Computed values

When C on Si's site next to Ti on Si's site in 4H-SiC in P63mc (in its lowest form at each charge) is calculated with r2SCAN meta-GGA (remark: not checked against measurements), the lowest principal value of the elastic dipole (positive if it expands the crystal) (charge 0) is -10.7 eV, the middle principal value of the elastic dipole (positive if it expands the crystal) (charge 0) is -7.1 eV and the highest principal value of the elastic dipole (positive if it expands the crystal) (charge 0) is -2.1 eV.
When an ordered monolayer of the silanetriol C8H20O3Si (O-H* + R-Si(OH)3 → O-Si(OH)2R* + H2O, R = octyl) on Si(111), with one OH on each top Si atom (3.13 molecules per nm², 2 per cell) is calculated with optB88-vdW on rev-vdW-DF2 geometries (remark: not checked against measurements; the silanes aren't cross-linked), the reaction energy per molecule (from the uncoated surface and the gas, negative if favourable) is -1.97 eV.
When an O atom (bonded to 3 In; 3.18 Å from the defect) at interstitial H (charge +1; as a hydroxyl; nearest metals Zn at 2.3 Å, In at 2.6 Å, In at 2.7 Å, In at 2.7 Å and In at 2.8 Å) in amorphous indium-zinc oxide (2:1 In:Zn) is calculated with LAK on r2SCAN geometries (remark: such values missed their lab check; a learned potential made the glass; the structure isn't a minimum in HSE06), the quadrupole coupling C_Q of ¹⁷O is 3.16 MHz.
When a Pt interstitial defect in GaN (charge +1, spin 1/2, about C1 symmetry, nucleus: Pt with 3 N at 1.95 to 2.45 Å and 5 Ga at 2.23 to 2.67 Å, part of the defect and with the most spin) is calculated with HSE06 hybrid DFT (remark: transition-metal guests' couplings missed their lab check; the orbital term is left out, and may be large), the axial ¹⁹⁵Pt hyperfine coupling b (A∥ = a + 2b) is -177 MHz.
We ran r2SCAN + Kubo-Greenwood on PBEsol geometries on fluorine atoms randomly occupying silicon lattice sites in NiSi2 in Fm-3m (12.1 per 100 lattice sites, or 18% of the Si sites, atoms at rest, averaged over directions) (remark: the lattice partly rebuilt itself on relaxing; not fully relaxed) and found that its residual resistivity is 209 μΩ cm and its residual resistivity per defect concentration is 17 μΩ cm per % of sites.
When C on Si's site near the interface of nitrided SiO2 on the polar faces of 4H-SiC (0.9 Å into the amorphous SiO2 from interface 2, the C face, (000-1), of 4H-SiC against nitrided SiO2, at a site bonded to 1 C + 3 O) is calculated with HSE06 hybrid DFT (remark: one site in one model; its depth differs with its charge), the net spin moment (charge state -1) is 1 μB, the length of the C atom's shortest bond, to O (charge state -1) is 1.357 Å, the intrinsic atomic orbital (IAO) charge of the C atom (charge state -1) is 0.52 e and the largest Hirshfeld spin of one atom, on C (charge state -1) is 0.57 μB.
When the band of the O-H stretch of hydrogen-bonded OH bonded to Si (the 2nd highest in wavenumber of 3 such; one mode per cell) at the reacting site after the step O-H* + SiMe3(NEt2) → O-SiMe2(NEt2)* + CH4 on amorphous SiO2 surface with 4.1 OH groups per nm² (1.5 nm² cell) is calculated with rev-vdW-DF2 (remark: such values missed their lab check in r2SCAN+rVV10; one small patch, and a learned potential made the glass; the product may have lower forms), the harmonic wavenumber is 3216 cm-1.
We ran r2SCAN on r2SCAN+rVV10 geometries on intact adsorbed 3-hexyne on bare Cu(111) (coverage 0.67 per nm²) and found that its work function with the adsorbate is 4.27 eV.
We ran r2SCAN+rVV10 on an unsupported (101) nanosheet comprising 8 cationic layers of orthorhombic Pca21-Hf0.5Zr0.5O2 (polar axis c, Hf and Zr in alternate planes, with 3 × (O replaced by NH) on each face per 37 Å² cell) (remark: not checked against measurements; it may have no barrier to the lower form; only metastable) and found that its polar displacement of the cations relative to the anions in the film's middle (toward the positive face) is 0.055 Å.
When Zr substituting for Si near the interface of orthorhombic-phase Hf0.5Zr0.5O2(100) on amorphous SiO2 (1.1 Å into the amorphous SiO2 from interface 1, at a site bonded to 4 O) is calculated with TASK (remark: one site in one model; the same calculation in HSE06 missed its lab check), the transition level above valence band of orthorhombic Hf0.5Zr0.5O2 (0/-1) is 5.06 eV.
We ran LDA on r2SCAN+rVV10 geometries on an unsupported (110) nanosheet comprising 8 cationic layers of orthorhombic Pca21-HfO2 (polar axis c, with 1 × (O added as a peroxide) on each face per 36 Å² cell) (remark: not checked against measurements) and found that its magnitude of the difference between its faces' vacuum levels is 0.00 eV.
We ran r2SCAN meta-GGA on an O atom (bonded to 1 In and 2 Zn; 2.78 Å from the defect) at an O vacancy (charge +2; the missing O was bonded to 2 Ga and 2 Zn; nearest metals Ga at 2.1 Å, Zn at 2.2 Å, Zn at 2.4 Å, Ga at 2.4 Å and Zn at 3.2 Å) in amorphous In-Ga-Zn oxide (In:Ga:Zn = 2:1:3) (remark: not checked against measurements; a learned potential made the glass; without the cell's charged background, about 0.2 eV higher per unit of positive charge; with the core hole its sign may differ) and found that its initial-state O 1s binding-energy shift (relative to its element's mean in the defect-free film) is -0.42 eV and its initial-state O 1s binding-energy shift (relative to the same atom without the defect) is 0.26 eV.